{"compound": "amorphous HfO2 with 6.7 OH per nm²", "system": "tetrakis(dimethylamido)hafnium adsorbed on a full inhibitor layer of benzenethiol (bound by PhSH + OH* → C6H5S* + H2O; 4.2 per nm²), less one molecule per cell,, 1.19 nm² cell", "method": "rev-vdW-DF2//r2SCAN+rVV10", "remark": "not checked against measurements; one patch of a glass that a learned potential made", "molecular ΔE_ads (negative for binding) [eV]": -0.73}
{"compound": "clean ruthenium (0001) surface", "system": "NH3 adsorbed on a full inhibitor layer of (dimethylamino)trimethylsilane (bound by SiMe3(NMe2) → SiC5H14N* + ½ H2; 1.9 per nm²), 1.57 nm² cell", "method": "RPBE//r2SCAN+rVV10", "remark": "r2SCAN+rVV10 missed its lab check on layers' densities and losses", "molecular ΔE_ads (negative for binding) [eV]": 0.06}